Calculated properties

PBEsol predicts that W substituting for Ta (site 1 of 2) in ZrTa3C4 [C2/m] (16.7% W) has a density of states N(E) averaged over approximately E<sub>F</sub> ± 0.4 eV of 0.318 states/eV per atom.
PBEsol predicts that manganese on the titanium site (Mn<sub>Ti</sub>) in hexagonal Ti<sub>2</sub>Co<sub>3</sub>Si [#194] (sublattice concentration 1/12) has a density of states N(E) averaged over approximately E<sub>F</sub> ± 0.4 eV of 1.046 states/eV per atom, a spin polarization near E<sub>F</sub> of -4.98 %, a net spin magnetization integrated over the cell of 3.438 Bohr magnetons and a largest local spin magnetic moment μ<sub>spin</sub> of 2.950 Bohr magnetons.
HSE06 gives a neutral titanium vacancy (V<sub>Ti</sub>) (site 2 of 6) in orthorhombic Ti<sub>4</sub>O [#47] (30 atoms per supercell) (remark: doubtful: the average over energy may be far from the value at the Fermi level itself, and can even change the other way) a density of states N(E) averaged over approximately E<sub>F</sub> ± 0.4 eV of 0.501 states/eV per atom.
PBEsol predicts that orthorhombic TaWAs<sub>2</sub> [#31] has a density of states N(E) averaged over approximately E<sub>F</sub> ± 0.4 eV of 0.436 states/eV per atom and a WAs–TaAs mixing energy (Pnma endmembers as reference) of -13.26 meV/atom.
r2SCAN gives a neutral gold vacancy (V<sub>Au</sub>) (next to 6 Au and 8 Sc) in rhombohedral Sc<sub>4</sub>Au<sub>3</sub>Ge [#166] (32 atoms per supercell) (remark: doubtful: the average over energy may be far from the value at the Fermi level itself, and can even change the other way) a density of states N(E) averaged over approximately E<sub>F</sub> ± 0.4 eV of 0.742 states/eV per atom.
r2SCAN predicts that a neutral yttrium vacancy (V<sub>Y</sub>) (14-fold site) in hexagonal Y<sub>6</sub>NiIn<sub>2</sub> [#189] (27 atoms per supercell) has a density of states N(E) averaged over approximately E<sub>F</sub> ± 0.4 eV of 1.116 states/eV per atom.
rev-vdW-DF2 predicts that orthorhombic ordered ZrIrSi<sub>0.5</sub>Ge<sub>0.5</sub> [#31] has a density of states N(E) averaged over approximately E<sub>F</sub> ± 0.4 eV of 0.555 states/eV per atom.
revTPSS predicts that a neutral Si vacancy in W2Si [I4/mcm] (24-atom cell) has a density of states N(E) averaged over approximately E<sub>F</sub> ± 0.4 eV of 0.631 states/eV per atom.
HSE06 predicts that iron on the manganese site (Fe<sub>Mn</sub>) (next to 1 Ag, 5 Mn and 8 Pd) in tetragonal Mn<sub>4</sub>Pd<sub>5</sub>Ag [#123] (25% Fe doping) (remark: not the ground state) has a density of states N(E) averaged over approximately E<sub>F</sub> ± 0.4 eV of 0.308 states/eV per atom, a spin polarization near E<sub>F</sub> of -23.19 %, a net spin magnetization integrated over the cell of 18.47 Bohr magnetons and a largest local spin magnetic moment μ<sub>spin</sub> of 4.498 Bohr magnetons.
r2SCAN gives Cu substituting for Ag in Y2AgSn [P4/mmm] (1 in 8) a density of states N(E) averaged over approximately E<sub>F</sub> ± 0.4 eV of 0.604 states/eV per atom, a spin polarization near E<sub>F</sub> of 21.64 %, a net spin magnetization integrated over the cell of 3.902 Bohr magnetons and a largest local spin magnetic moment μ<sub>spin</sub> of 0.169 Bohr magnetons.
HSE06 predicts that Nb substituting for W (site 1 of 5) in W5GeSi9 [I4mm] (20% Nb) has a density of states N(E) averaged over approximately E<sub>F</sub> ± 0.4 eV of 0.141 states/eV per atom.
AM05 predicts that gallium on the tin site (Ga<sub>Sn</sub>) (4-fold site) in orthorhombic BaIr<sub>2</sub>Sn<sub>2</sub> [#67] (sublattice concentration 1/12) has a density of states N(E) averaged over approximately E<sub>F</sub> ± 0.4 eV of 0.590 states/eV per atom.
PBEsol gives a neutral tantalum antisite on the nickel site (Ta<sub>Ni</sub>) in hexagonal TaNi<sub>3</sub> [#194] (24 atoms per supercell) a density of states N(E) averaged over approximately E<sub>F</sub> ± 0.4 eV of 0.627 states/eV per atom.
vdW-DF3-opt2 predicts that zirconium on the tantalum site (Zr<sub>Ta</sub>) (site 1 of 2) in hexagonal Ta<sub>4</sub>SnC<sub>2</sub>As [#187] (sublattice concentration 1/16) has a density of states N(E) averaged over approximately E<sub>F</sub> ± 0.4 eV of 0.397 states/eV per atom.
r2SCAN predicts that As substituting for Si in Fe2GaSi [P4/mmm] (1 in 8) (remark: doubtful) has a density of states N(E) averaged over approximately E<sub>F</sub> ± 0.4 eV of 0.725 states/eV per atom, a net spin magnetization integrated over the cell of 0.000 Bohr magnetons, a largest local spin magnetic moment μ<sub>spin</sub> of 0.000 Bohr magnetons and a spin polarization near E<sub>F</sub> of -9.30 %.
HSE06 gives tetragonal HfPd<sub>9</sub>Sn<sub>2</sub> [#123] a density of states N(E) averaged over approximately E<sub>F</sub> ± 0.4 eV of 0.166 states/eV per atom.